Computed values

Q: What does optB88-vdW//rev-vdW-DF2 give for IrCl₃* ⟶ IrCl₂* + Cl* on a 7.6 nm⁻² Si-precovered, Si-terminated IrSi(011) surface (b < a < c) (surface cell area 1.57 nm²) (remark: the same calculation in rev-vdW-DF2 missed its lab check on clean surfaces' barriers; no saddle, as the path falls straight to the products)?
A: The peak energy of the proposed reaction pathway with respect to the gaseous reactant is -6.36 eV.